First-principles data

VPS4 (space group P-1) was studied in r2SCAN+rVV10, where its nearest neighbours (P–S) equals 1.99 Å and its nearest neighbours (V–S) equals 2.49 Å. Within r2SCAN+rVV10, HAsTeO5 (space group P21/c) is found to have a nearest neighbours (H–O) of 1.01 Å, a nearest neighbours (As–O) of 1.67 Å and a nearest neighbours (Te–O) of 1.90 Å. Within r2SCAN, BBN (space group I4/mmm) is found to have a nearest neighbours (Nb–O) of 1.86 Å, a nearest neighbours (Bi–O) of 2.31 Å and a nearest neighbours (Ba–O) of 2.79 Å. HgUO2(TeO3)2 (space group C2/m) was studied in r2SCAN+rVV10, where its nearest neighbours (U–O) equals 1.80 Å, its nearest neighbours (Te–O) equals 1.88 Å and its nearest neighbours (Hg–O) equals 2.06 Å. CrSbS4 (space group C2/m) was studied in r2SCAN+rVV10, where its nearest neighbours (Cr–S) equals 2.41 Å and its nearest neighbours (Sb–S) equals 2.48 Å. Within r2SCAN, InAl2P3 (space group Cc) is found to have a nearest neighbours (Al–P) of 2.36 Å and a nearest neighbours (In–P) of 2.53 Å. BiTe2Br4 (space group P-1) was studied in r2SCAN+rVV10, where its nearest neighbours (Bi–Br) equals 2.68 Å and its nearest neighbours (Te–Te) equals 2.69 Å. WMoSe4 (space group P-6m2) was studied in r2SCAN+rVV10, where its nearest neighbours (Mo–Se) equals 2.53 Å and its nearest neighbours (W–Se) equals 2.53 Å. Within r2SCAN+rVV10, PbVO3Cl (space group Pnma) is found to have a nearest neighbours (V–O) of 1.61 Å, a nearest neighbours (Pb–O) of 2.53 Å and a nearest neighbours (Pb–Cl) of 2.82 Å. chalcopyrite cadmium tin diarsenide was studied in r2SCAN+rVV10, where its nearest neighbours (Sn–As) equals 2.61 Å and its nearest neighbours (Cd–As) equals 2.64 Å. Within r2SCAN+U, vanadium(IV) oxide (space group Pmma) is found to have a nearest neighbours (V–O) of 1.76 Å. Within r2SCAN+rVV10, disilver carbonate (space group C2/c) is found to have a nearest neighbours (C–O) of 1.28 Å and a nearest neighbours (Ag–O) of 2.20 Å. Rh2WO6 (space group P42/mnm) was studied in r2SCAN, where its nearest neighbours (W–O) equals 1.91 Å and its nearest neighbours (Rh–O) equals 1.99 Å. Sm2CoScO6 (space group P21/c) was studied in r2SCAN, where its nearest neighbours (Co–O) equals 1.92 Å, its nearest neighbours (Sc–O) equals 2.06 Å and its nearest neighbours (Sm–O) equals 2.32 Å. Within r2SCAN, Cu6InO8 (space group Fm-3m) is found to have a nearest neighbours (Cu–O) of 1.91 Å and a nearest neighbours (In–O) of 2.26 Å. La16Ni8O33 (space group I-4) was studied in r2SCAN, where its nearest neighbours (Ni–O) equals 1.92 Å and its nearest neighbours (La–O) equals 2.33 Å.